DFT (r2SCAN) gives Ba3 Co1 N3 [No. 176] (spin polarization neglected) a volume of 21.8 Å³/atom.
DFT (r2SCAN) gives the V(Y)× defect in Co2 Cu1 Y2 [No. 71] (Y-rich conditions) a defect formation energy of 1.50 eV.
DFT (r2SCAN) gives Ca2 I1 P1 [No. 166] a density of 3.32 g/cm³, an energy above competing phases of -61 meV/atom and a cohesive energy of 3.84 eV/atom.
r²SCAN+rVV10 predicts that Au1 Cl1 Cs1 I2 [No. 139] has a density of 5.58 g/cm³, an energy above competing phases of 5 meV/atom and a cohesive energy of 2.74 eV/atom.
DD-r²SCANH with spin-orbit coupling gives Cu2 Ge1 S2 Te1 [No. 44] a calculated band gap of 0.79 eV.
hybrid DFT (HSE06) predicts that ordered CdSn₀.₅Ge₀.₅N₂ [No. 31] has a calculated least direct gap of 1.00 eV, a calculated band gap with spin-orbit coupling of 1.00 eV, a density of 6.90 g/cm³ and an energy above competing phases of 190 meV/atom.
DFT (r2SCAN) gives the N6 Si2 Sr5(112) surface [No. 15] a surface energy of 1.02 J/m2.
DFT (r2SCAN) predicts that Al1 Mg2 Tm3 [No. 65] has a shear modulus of 36 GPa and a Young's modulus of 88 GPa.
r²SCAN+rVV10 predicts that ordered Mg₀.₈Cd₀.₂Se [No. 160] has an energy of formation of -1.30 eV/atom.
r²SCAN, of the electrons alone, at long wavelengths gives Ba1 Ge1 O6 Te1 [No. 188] a birefringence of 0.109 and a refractive index of 1.804.
DFT (r2SCAN) gives As4 Sc5 Se1 [No. 71] an energy of formation of -1.68 eV/atom.
DFT (r2SCAN) predicts that Mn2 N1 Zn1 [No. 63] has a density of 6.69 g/cm³, an energy above competing phases of 16 meV/atom, a cohesive energy of 3.57 eV/atom and a states at Fermi level of 0.30 per eV per atom.
DFT (r2SCAN) gives C2 Y3 [No. 164] a net moment of 0.00 μB/atom.
DFT (r2SCAN) predicts that Ga3 Ni2 [No. 164] has a bulk modulus of 144 GPa.
DFT (r2SCAN) gives Br1 F2 Y1 [No. 166] a shear modulus of 14 GPa and a Young's modulus of 36 GPa.
DFT (r2SCAN) predicts that Al2 Pt5 Zn1 [No. 55] has a volume of 14.4 Å³/atom.
DFT (r2SCAN) predicts that the V(N)× defect in Hf3 In1 N1 [No. 63] has a change of the net moment by a vacancy of 0.00 μB.
r²SCAN with independent particles and HSE06's gap, at 589 nm predicts that ordered Mg₀.₂₅Zn₀.₇₅O [No. 8] (gap: HSE06, wavelength: 589, thickness: 500) has a refractive index at 589 nm, if that lies below the direct gap of 1.90 and a birefringence at 589 nm, if that lies below the direct gap of 0.011.
DFT (r2SCAN) predicts that B4 Co19 Si8 [No. 5] has a volume of 9.9 Å³/atom.
RPBE gives the chalcopyrite BeGeP₂(110) surface an adsorption energy of H by RPBE of -0.37 eV.
DFT (r2SCAN) predicts that Ga1 La5 Sn2 [No. 140] has an energy of formation of -0.74 eV/atom.
r²SCAN+rVV10 gives ordered Sn₀.₂₅Ge₀.₅Si₀.₂₅ [No. 122] a shear modulus of 49 GPa and a Young's modulus of 119 GPa.
DFT (r2SCAN) predicts that Bi1 Sb1 Te3 [No. 160] (element: Sb) has a mean screening shift of Sb 3d5/2 of 0.29 eV.
DD-RSH-CAM with spin-orbit coupling predicts that Ga5 Hf1 La3 O14 [No. 150] has a calculated excess of the least direct gap over the band gap by DD-RSH-CAM of 0.06 eV.